Calculated properties

With r2SCANh, we obtain for Ba2Sn3O8 (C2/m) a magnetic moment per atom of 0.00 Bohr magnetons per atom.
With r²SCAN, we obtain for LuRu6P4 (P-6m2) a magnetic moment per atom of 0.00 Bohr magnetons per atom.
Calculations on cadmium metaniobate (Pbcn) with HSE06 yield a magnetic moment per atom of 0.00 Bohr magnetons per atom.
With r2SCAN+rVV10, we obtain for Y2CoSi2 (C2/m) a magnetic moment per atom of 0.26 Bohr magnetons per atom.
With optB86b-vdW, we obtain for Pb3S2Br2 (C2/m) a magnetic moment per atom of 0.00 Bohr magnetons per atom.
With r²SCAN, we obtain for Y4BiSe2 (Cmcm) a magnetic moment per atom of 0.00 Bohr magnetons per atom.
With HSEsol, we obtain for MgCoF6 (R-3) a magnetic moment per atom of 0.00 Bohr magnetons per atom.
Calculations on Th3Ru2Al4 (P-6) with r²SCAN yield a magnetic moment per atom of 0.00 Bohr magnetons per atom.
Calculations on Ba6PdAu2 (Pnnm) with r²SCAN yield a magnetic moment per atom of 0.00 Bohr magnetons per atom.
With HSE06+D3, we obtain for tetradymite-type Sb2Te2Se a magnetic moment per atom of 0.00 Bohr magnetons per atom.
Calculations on manganese chromate (Cmcm) with r2SCAN+U yield a magnetic moment per atom of 0.83 Bohr magnetons per atom. In the lab, Mn0.5Cr0.5O2 (alloy, orthorhombically distorted rutile, CaCl2 type, Pnnm) shows a saturation moment per atom of 0.107 μB.
With r2SCAN+rVV10, we obtain for Cd2SbTe (P-6m2) a magnetic moment per atom of 0.00 Bohr magnetons per atom.
Calculations on ordered Mg0.5Hg0.5SiP2 (I-4) with r2SCAN+rVV10 yield a magnetic moment per atom of 0.00 Bohr magnetons per atom.
With r²SCAN, we obtain for Na2HgGeTe4 (I-4) a magnetic moment per atom of 0.00 Bohr magnetons per atom.
With HSE06+D3, we obtain for CuZn2GaTe4 (I-42m) a magnetic moment per atom of 0.00 Bohr magnetons per atom.
Calculations on ZrTiCo (Pnma) with r²SCAN yield a magnetic moment per atom of 0.00 Bohr magnetons per atom.
Calculations on Y2Pt3Ge5 (Cmc21) with r²SCAN yield a magnetic moment per atom of 0.00 Bohr magnetons per atom.
With r2SCAN+rVV10, we obtain for ordered MgTe0.5Se0.5 (R3m) a magnetic moment per atom of 0.00 Bohr magnetons per atom.
With r2SCAN+rVV10, we obtain for CaMgBi (I4/mmm) a magnetic moment per atom of 0.00 Bohr magnetons per atom.
With r²SCAN, we obtain for AgAuO2 (C2/m) a magnetic moment per atom of 0.00 Bohr magnetons per atom.
Calculations on Sr2MnAs2 (Ibam) with r2SCAN+rVV10 yield a magnetic moment per atom of 0.00 Bohr magnetons per atom.
Calculations on Rb4SnO4 (P-1) with r²SCAN yield a magnetic moment per atom of 0.00 Bohr magnetons per atom.
With rev-vdW-DF2, we obtain for CaBi2Te4 (R-3m) a magnetic moment per atom of 0.00 Bohr magnetons per atom.
Calculations on KPd6Se2 (P4/mmm) with r²SCAN yield a magnetic moment per atom of 0.00 Bohr magnetons per atom.